First-principles data

Ti5ZrC3 (space group C2/m, no. 12) was studied in PBEsol+DMFT at 600 K with a fixed double counting, paramagnetic, where its paramagnet's gap by DMFT equals 0.0 eV, its mass enhancement by DMFT equals 1.14, its electronic heat capacity coefficient γ by DMFT, per formula unit equals 15.5 mJ/(mol K²), its instantaneous local moment by DMFT equals 1.58 μB and its lasting local moment by DMFT equals 0.12 μB.
TlGeSe3 (space group Aea2) was studied in DFT (r2SCAN), where its energy of formation equals -0.3 eV per atom.